DFT results

[HSE06] Al2TeSe4 (I4/m), neutral tellurium-on-selenium antisite, 28-site supercell: calculated widest gap near the Fermi level = 2.186 eV, calculated gap between filled and empty levels = 2.186 eV